Within r²SCAN, double perovskite Ba2ScTaO6 is found to have an electronic contribution to the dielectric constant of 4.55, a min. optical phonon freq. (Γ point) of 112 cm⁻¹, a maximum zone-center phonon frequency with LO-TO splitting of 812 cm⁻¹ and a mean polar phonon frequency of 176 cm⁻¹.
Within HSE06, on the structure from r²SCAN+U, C2 Mn1 O6 Sr1 (#167) is found to have an electronic contribution to the dielectric constant of 2.73.
Within r²SCAN, O8 Sr1 Te3 (#84) is found to have an electronic contribution to the dielectric constant of 4.69, a min. optical phonon freq. (Γ point) of 41 cm⁻¹ and a maximum zone-center phonon frequency with LO-TO splitting of 738 cm⁻¹.
Within r²SCANh, B2 Ba2 Hf1 O12 Ta2 (#148) is found to have an electronic contribution to the dielectric constant of 3.39, a min. optical phonon freq. (Γ point) of 47 cm⁻¹ and a maximum zone-center phonon frequency with LO-TO splitting of 1342 cm⁻¹.
Within r²SCAN, Ba9 La2 O36 Ti12 (#8) is found to have an electronic contribution to the dielectric constant of 5.44, a min. optical phonon freq. (Γ point) of 46 cm⁻¹, a maximum zone-center phonon frequency with LO-TO splitting of 806 cm⁻¹ and a mean polar phonon frequency of 78 cm⁻¹.
Ag1 As2 Na1 Th1 (#164) was studied in HSEsol, where its electronic contribution to the dielectric constant equals 11.28, its min. optical phonon freq. (Γ point) equals 26 cm⁻¹ and its maximum zone-center phonon frequency with LO-TO splitting equals 218 cm⁻¹.
Within r²SCAN, B3 Ca1 Ga1 O7 (#67) is found to have an electronic contribution to the dielectric constant of 3.16, a min. optical phonon freq. (Γ point) of 109 cm⁻¹ and a maximum zone-center phonon frequency with LO-TO splitting of 1369 cm⁻¹.
Pr2HfAs2F4 (P-3m1) was studied in r²SCAN, where its electronic contribution to the dielectric constant equals 9.89, its minimum optical vibrational frequency equals 55 cm⁻¹, its maximum zone-center phonon frequency with LO-TO splitting equals 431 cm⁻¹, its highest principal index of refraction equals 3.49 and its maximum principal value of the hafnium Born effective charge tensor equals 7.36 e.
CaHgO2 (Cmcm) was studied in r²SCAN0, where its electronic contribution to the dielectric constant equals 2.99, its min. optical phonon freq. (Γ point) equals 4 cm⁻¹ and its maximum zone-center phonon frequency with LO-TO splitting equals 770 cm⁻¹.
Hf1 O3 Rb2 (#36) was studied in r²SCAN, where its electronic contribution to the dielectric constant equals 2.62, its min. optical phonon freq. (Γ point) equals 52 cm⁻¹ and its maximum zone-center phonon frequency with LO-TO splitting equals 799 cm⁻¹.
Within r²SCAN0, Ba2SiO4 (I-43d) is found to have an electronic contribution to the dielectric constant of 3.11, a min. optical phonon freq. (Γ point) of -95 cm⁻¹ and a maximum zone-center phonon frequency with LO-TO splitting of 965 cm⁻¹.
Within r²SCANh, Bi2 O7 Ti2 (#4) is found to have an electronic contribution to the dielectric constant of 5.77, a min. optical phonon freq. (Γ point) of 39 cm⁻¹ and a maximum zone-center phonon frequency with LO-TO splitting of 863 cm⁻¹.